Compound; Space group; Functional; ε_inf; Lowest optical phonon frequency at Γ [cm^-1]; Highest zone-centre vibrational frequency including the LO shift [cm^-1]
LiMgO4V; I2_12_12_1; r²SCAN; 3.08; 98; 937